First-principles data

Task: estimate the r2SCAN result for In4GaAs3N8 in P3m1.
Answer: theoretical band gap 0.0 eV

Q: What does RPBE give for Rb3CrF6 in I4/mmm?
A: The theoretical band gap is 2.2 eV.

Q: What does HSE06@PBE give for demicheleite-(Cl) (BiSCl) (under uniaxial strain of -4.5% in the [010] direction)?
A: The theoretical band gap is 2.6 eV.
Experiment gives unstrained BiSCl (SbSI type, Pnma) a band gap of 1.89 eV.

Q: What does TPSS give for FeB-type TiSi in Pnma (+2.25% biaxial strain in the (001) plane)?
A: The theoretical band gap is 0.0 eV.
As measured, unstrained TiSi (Pnma) has a band gap of 0 eV (metallic, no gap).

Q: What does PBE0@PBE give for InGa3Se3S in P3m1 (ε_biax = +2.25% in the (0001) plane, all other strains zero)?
A: The theoretical band gap is 1.6 eV.

Task: estimate the PBE0@PBE result for a free-standing 2D crystal of In6Se5S.
Answer: theoretical band gap 3.1 eV

Task: estimate the PBE result for HfZr2GeO8 in Imm2.
Answer: theoretical band gap 2.1 eV

Q: What does LDA give for V6FeNi in Pm-3?
A: The theoretical band gap is 0.0 eV.

Q: What does PBE give for BaAl2PbO6 in R32?
A: The theoretical band gap is 0.0 eV.

Q: What does HSE06@PBE give for Li2NbTaO6 in R3?
A: The theoretical band gap is 6.1 eV.

Task: estimate the GFN1-xTB (tight binding) result for SbB7N8 in Cm (-1.5% uniaxial strain along [010]).
Answer: theoretical band gap 0.3 eV

Q: What does PBEsol give for In2TeSe in P4/mmm (at a pressure of 3 GPa)?
A: The theoretical band gap is 0.0 eV.

Task: estimate the r2SCAN result for Ta3Nb2VN6 in P3 ((0001) in-plane biaxial strain of +1.2%).
Answer: theoretical band gap 0.0 eV

Task: estimate the r2SCAN result for a sheet of WSTe.
Answer: theoretical band gap 1.5 eV

Q: What does PBEsol give for GeSiO4 in Cmmm?
A: The theoretical band gap is 2.4 eV.

Task: estimate the HSE06@PBE result for NaLi2F3 in P2/m.
Answer: theoretical band gap 9.8 eV